DFT results

CN (#58), Se at the N position (SeN), substituted fraction x = 1/32
functional: DFT (r2SCAN)
total spin moment per cell: 1 μB
largest local magnetic moment (spin contribution): 0.343 μB